Calculated properties

Within r2SCAN, AlN [P63mc] (wurtzite, uniaxial tension along [10-11], all other stress components relaxed) is found to have a length of the most stretched Al–N bond at 12.5% tensile strain of 2.031 Å, a length of the most stretched Al–N bond at 15% tensile strain of 2.074 Å, a length of the most stretched Al–N bond at 17.5% tensile strain of 2.130 Å, a length of the most stretched Al–N bond at 20% tensile strain of 2.225 Å, a length of the most stretched Al–N bond at 20.6% tensile strain of 2.260 Å and a length of the most stretched Al–N bond at 21.2% tensile strain of 2.312 Å.